| Formula | Symmetry | Case | Functional | Remark | Result |
|---|---|---|---|---|---|
| Zr4IrCu | Cmmm, #65 | - | r²SCAN+rVV10 | - | energy of formation -0.42 eV per atom |
| TiCo2Al2 | I4/mmm, #139 | at p = 2 GPa | PBEsol | - | density of states within about 0.2 eV of the Fermi level 0.832 states/eV per atom; spin polarisation near the Fermi level -17.94 %; largest spin moment on one atom 1.304 μB |
| Sc2Te | I4/mmm, #139 | -3% (001) biaxial strain | HISS | - | calculated band gap 0.00 eV |
| Ta2Pt2In | I4/mmm | - | PBEsol | without LO-TO splitting | top optical phonon 179 cm⁻¹ |
| Na2CuAs | Cmcm | -2% uniaxial strain along [001] | r²SCAN | - | energy relative to the unstrained cell 1.425 meV/atom; uniaxial stress, positive in tension -1.127 GPa |
| BaCaMg2 | P4/mmm, #123 | - | PBEsol | - | bulk modulus 21 GPa |
| Sr2Cu | Pnnm | - | PBEsol | - | lowest optical phonon at the zone centre (negative if imaginary) 38.26 cm⁻¹ |
| HfNbV2N4 | P3m1, #156 | - | r²SCAN | - | volume 9.8 Å³ per atom |